First-principles data

[r²SCAN molecular dynamics] free-OH-terminated a-SiO₂, reconstructed, then dosed with HF at 5.5 nm⁻², recoil ejection of SiF2(OH) from the surface, kick along the outward normal to the group SiF2(OH) as a whole, which has 1 Si-O bond to the surface and whose Si lies 1.40 Å below the highest atom, 1.45 nm² cell at 0 K, one trajectory after a recoil of 14.24 eV (remark: a learned potential made the glass): greatest force pulling the SiF2(OH) back = 5.66 eV/Å, rise of the SiF2(OH) at the greatest force = 1.30 Å, angle of its flight from the normal (as the SiF2(OH) comes clear) = 40 degrees, kinetic energy of its lateral motion (as the SiF2(OH) comes clear) = 0.51 eV, kinetic energy of its rotation and vibration (as the SiF2(OH) comes clear) = 0.33 eV, kinetic energy of the slab (as the SiF2(OH) comes clear) = 3.39 eV